First-principles data

With PET-OMat-S (machine-learned potential), we obtain for CdHg3Te4 (P-43m) an energy relative to the composition-weighted average of CdTe and HgTe in their F-43m forms of 4.052 meV/atom.